DFT results

When AgIn3Ga2S4Se4 in P-4, No. 81 is calculated with PBEsol+D3 (remark: doubtful: it includes the strain energy of another functional's geometry), the mixing energy relative to AgIn5S4Se4 and AgGa5S4Se4 in the P-42m structure is -1.689 meV/atom.